BaPdSc2O6 in P2_1/c | r2SCAN | formation energy per atom -2.7 eV atom⁻¹
Mn3Co2Ga in Cmmm | r2SCAN | formation energy per atom -0.2 eV atom⁻¹